DFT results

| crystal | case | theory | remark | result |
|---|---|---|---|---|
| amorphous Ga-Zn-O with Ga:Zn = 1:2 | Zn atom (bonded to 4 O at 1.90 to 2.09 Å), defect-free quenched configuration #5 | r2SCAN with semicore states | such values missed their lab check; a learned potential made the glass | C_Q (e²qQ/h) of ⁶⁷Zn 26.7 MHz |
| CH4 adsorbed at the bare (110) facet of InAs | molecular adsorption, coverage 0.64 nm⁻² | rev-vdW-DF2//r2SCAN+rVV10 | the same calculation in r2SCAN+rVV10 missed its lab check | adsorption energy (negative if bound) -0.15 eV |